{"compound": "Ta₂Hf₂C₃(11-20) surface", "space_group": "R3m", "system": "4.8 Å film", "method": "r2SCAN meta-GGA", "⟨d_NN⟩ [Å]": 2.105, "separation of the film's two opposite outermost atomic planes [Å]": 3.306, "minimum atomic pair distance r_min [Å]": 1.998}